formula; symmetry; method; result
orthorhombic ordered In₀.₅Ga₀.₅S₀.₅Te₀.₅; Ima2; r²SCAN; theoretical E_g (direct) 0.664 eV
monoclinic MgZnHg₄S₂Se₄; Cm; HSE06; average Mg-site bond length (4 nearest neighbors) 2.513 Å